Calculated properties

lateral Cu diffusion within the coincidence-lattice interface of Ir(111) on N-terminated TiN(111), 16:13 heterointerface supercell, azimuthal angle 13.9°, misfit strain of 0.8% and 0.8% accommodated in TiN | r2SCAN meta-GGA (remark: this method missed its lab check; an idealized interface) | relative stability of substitutional Cu (energy above the lowest-energy Cu state there): 0.23 eV | relative energy of the Cu interstitial or interstitialcy, referenced to the most stable Cu state there: 0.00 eV
volume diffusion of Cu in fcc Ir | RPBE (remark: the same calculation in r2SCAN missed its lab check) | relative stability of substitutional Cu (energy above the lowest-energy Cu state there): 0.00 eV | relative energy of the substitutional Cu–vacancy pair on Ir sites, referenced to the most stable Cu state there: 1.57 eV